DFT results

reaction Cu(Me-amd)* → Cu(CH3NC(CH3)NCH2)* + H* on Al-terminated θ-CuAl2(001), Me-amd: N,N'-dimethylacetamidinate; RPBE//rev-vdW-DF2 (remark: the surface itself rearranges); reaction barrier measured from the adsorbed reactant 1.30 eV; transition-state energy referenced to the vapour-phase reactant -2.11 eV
a-InGaZnO4 (low density, 5.24 g/cc), O atom (bonded to 2 In, 1 Ga and 1 Zn at 1.92 to 2.18 Å), undefected host, quenched structure no. 7; LAK on r2SCAN geometries (remark: such values missed their lab check; a learned potential made the glass); ¹⁷O quadrupolar coupling constant C_Q 2.52 MHz
Si2ON2 in Cmc21, Ni on Si's site, in the growth that favours it most, with chemical potentials relative to the elements of -0.02 eV for Ni and -1.69 eV for Si; r2SCAN with HSE06 band edges (remark: a lower state may be missing; the defect may not keep this charge in a larger cell; not checked against measurements); E_f(q = +2, E_F = E_VBM) 5.38 eV
3C-SiC in F-43m, #216, point defect Y(C), charge state +3, off-center Y, free-carrier scattering neglected, defect concentration 1×10²⁰ cm⁻³; PBEsol (partly with r2SCAN force constants) + T-matrix and Boltzmann transport (remark: the same calculation in r2SCAN missed its lab check on dopants that give free carriers; the defect's scattering is probably a little low; may not be converged in the phonon mesh; from a small supercell, whose images affect the defect strongly); κ_L (300 K, boundary MFP 20 nm) 24.3 W/mK; κ_L (300 K, boundary MFP 100 nm) 44.7 W/mK; κ_L (300 K, boundary MFP 1000 nm) 63.9 W/mK
wurtzite AlN alloyed with Ca and V at 8.33% and 4.17% of the cation sites, respectively, unstressed, one Al42Ca4V2N48 SQS, uniform polarity inversion across the flat-layer hexagonal state; PBEsol (remark: the same calculation in r2SCAN+rVV10 missed its lab check; real films switch at far lower fields); forward-switching intrinsic E_c, from the steepest gradient of the energy–polarization path 21.7 MV/cm; intrinsic coercive field from max. dE/dP along the path, backward switching 21.6 MV/cm
NiSi2, close-packed B-type step (triangular microfacet) on the (111) surface, C1 (fluorite) structure, non-reconstructed stepped (110) surface, whole Si-Ni-Si sandwich outermost, stoichiometric one-layer steps between 4.4 Å terraces, energetically most favourable edge in PBEsol halfway between the chemical potential limits, edge coordination down to 6 at Ni; PBEsol (remark: the same calculation in r2SCAN+rVV10 missed its lab check); formation energy per step-edge period 414 meV; ledge energy per unit length 108.5 meV/Å
gallium-doped wurtzite Al0.83Sc0.17N (8.33% of cation sites), fully relaxed, single Al36Sc8Ga4N48 SQS; PBEsol (remark: the same calculation in r2SCAN+rVV10 missed its lab check); kt2 (electromechanical coupling) 11.9 %
cleavage of cyclo[CH(SiH2)CHCHCHCH]* to C5H5* and SiH2* over Si-terminated RhSi(011) (MnP-type cell with b < a < c); RPBE//rev-vdW-DF2 (remark: not checked against measurements); ΔE_rxn (species adsorbed separately) 0.37 eV
α-cristobalite SiO2(101) with OSiMe3 and OH coverages of 2.4 and 2.4 nm⁻², surface C atom (bonded to 3 H, and to C of the adsorbate; 1.1 Å below the adsorbate-free surface's top heavy atom) beside reacted EtCOOH (turned into C4H9O2 (with CH3 from the slab, on Si)), adsorbed at a surface density of 0.61 × 10¹⁴ per cm²; r2SCAN ΔSCF on r2SCAN+rVV10 geometries (remark: its lab check passed, but had no case like this; one of several forms of this termination; other products may be lower); BE(C 1s) relative to E_vac of the surface prior to adsorption (single-line experimental calibration) 289.34 eV
V_Ga + 2H complex near the amorphous HfO2/amorphous InGa3Zn2O8 interface, in the amorphous InGa3Zn2O8, 3.0 Å away from interface 1; r2SCAN (remark: one site in one model; includes a wider rearrangement of the stack; not checked against measurements); E_b (positive = bound) vs. 2 isolated interstitial H atoms 4.9 Å into a-InGa3Zn2O8, E_F at the CBM of a-InGa3Zn2O8 1.24 eV
dissociative attachment process e + SeF4 → F⁻ + SeF3 in the gas phase; ωB97M-V//ωB97X-D3(BJ) (remark: not checked against measurements); thermochemical threshold at 0 K 0.52 eV
gaseous BCl3(PH3); PBE0-D3(BJ); dipole moment 5.53 D; energy of the highest-lying occupied molecular orbital -8.21 eV; theoretical E_gap (HOMO-LUMO) 7.43 eV; zero-point vibrational energy 93.1 kJ/mol; standard molar entropy at 298 K 354 J/(mol K); harmonic frequency of the mode with the highest IR intensity 785 1/cm